Formula & Case & Method & Remark & Result \\
\hline
amorphous SiO₂ surface with an OH density of 4.1 nm⁻² & reaction O-H* + Mo(cht)(CO)3 → O-Mo(CO)3(cht·H)* (Mo(cht)(CO)3 = tricarbonyl(cycloheptatriene)molybdenum) at a full inhibitor layer of (dimethylamino)trimethylsilane (bound by SiMe3(NMe2) + H* → SiC3H9* + C2H7N; 2.8 per nm²), less one molecule per cell,, 1.45 nm² cell, gas at 10 Pa & transition-state theory on optB88-vdW//r2SCAN+rVV10 & not checked against measurements; from a constrained structure, not a true saddle; one patch of a glass that a learned potential made; the product can fall back, so it assumes a further step that takes 1 s; the slab has a lower form; with estimated vibrations & log10 of the net rate per site in s⁻¹, ignoring competing reactions (150 °C) -10.2; log10 of the net rate per site in s⁻¹, ignoring competing reactions (250 °C) -11.0; log10 of the net rate per site in s⁻¹, ignoring competing reactions (350 °C) -11.5 \\
melt-quenched amorphous InGaZnO₄ (quench rate 3 K/ps) & In atom (bonded to 5 O; 2.48 Å from the defect) at interstitial H (charge +1; as a hydroxyl; nearest metals Zn at 2.4 Å, Zn at 2.4 Å, In at 2.5 Å, Ga at 2.6 Å and Ga at 2.9 Å) & r2SCAN meta-GGA & such values missed their lab check, which had only other elements; a learned potential made the glass; includes a lasting rearrangement of the glass & quadrupole coupling C_Q of ¹¹⁵In 230 MHz; field-gradient asymmetry η 0.20 \\
a regular O atom near the interface of amorphous Al2O3 on amorphous InGaZn4O7 & 2.6 Å into the amorphous InGaZn4O7 from interface 2, total charge +1, reaction: O-H → H on another O, sought towards the channel's middle & HISS & one path at one site in one model; not checked against measurements & forward barrier 0.90 eV; reverse barrier 0.97 eV; reaction energy (final less initial state) -0.07 eV \\
N₂H₄* → NH₂NH* + H* on EtCp-precovered Ru(0001) (1.3 EtCp/nm²) & 1.59 nm² cell & rev-vdW-DF2 & not checked against measurements & reaction energy (each species adsorbed separately) -0.74 eV \\